DFT results

GFN1-xTB (tight binding) run on WMoSe4 [P-6m2], (0001)-plane biaxial strain: +1.5% (remark: without LO-TO splitting) finished: ω_max(Γ) = 298 1/cm
PET-OMAD-S (machine-learned potential) run on ZrTaVSi6 [P2] finished: bulk modulus B_0 = 156 GPa
GGA-PBEsol run on HfTaWC [P-6m2] finished: electronic DOS in a window of about ±0.2 eV centered on the Fermi energy = 0.868 states/eV per atom
DFT-LDA run on defect chalcopyrite zinc indium telluride, (001)-plane biaxial strain: -1% finished: energy relative to the unstrained structure = 1.096 meV atom⁻¹, mean in-plane stress (negative in compression) = -0.547 GPa
PBE+D4 run on Sr2CaF6 [Immm], 10 GPa finished: calculated smallest direct gap = 7.789 eV
DFT-LDA run on InAlMgO4 [R3m], shear strain of +4.5% between the [11-20] and [0001] directions finished: electron band mass = 0.30 m_e
GGA-PBE run on palladium oxide (PdO) [F-43m] (remark: doubtful: a missing or small moment may come from starting with too little spin, or none) finished: energy relative to the P42/mmc phase = 613.0 meV atom⁻¹
GGA-PBEsol run on CuTiO2 [R-3m], +4.5% biaxial strain in the (0001) plane finished: volume per atom = 12 Å³ per atom